Calculated properties

According to r2SCAN+rVV10, the band of the antisymmetric C-H stretch of CH3 bonded to C (2 modes per cell) at the reacting site after the step Ge-H* + Hf(NEtMe)4 → Ge-NEtMe* + HfH(NEtMe)3 on hydrogen-terminated germanium (100)-(2×1) with one hydrogen atom at each end of every dimer (cell area 1.3 nm²) (remark: not checked against measurements; the product may have lower forms) has an IR intensity per cell from the dynamic dipole normal to the surface of 8.6 km/mol. At the DFT-r2SCAN level, an O atom (bonded to 2 Ga and 2 Zn; 3.26 Å from the defect) at interstitial H (charge +1; as a hydroxyl; nearest metals Zn at 2.3 Å, Ga at 2.5 Å, Ga at 2.6 Å, Zn at 2.7 Å and Ga at 3.1 Å) in amorphous InGaZnO_x (In/Ga/Zn molar ratio 1/3/6) (remark: not checked against measurements; a learned potential made the glass; without the cell's charged background, about 0.2 eV higher per unit of positive charge; with the core hole its sign may differ) shows an initial-state O 1s core-level binding energy shift relative to the O average in the defect-free film of 0.70 eV and an initial-state O 1s core-level shift (CLS) from the same atom's binding energy in the pristine structure of 0.02 eV.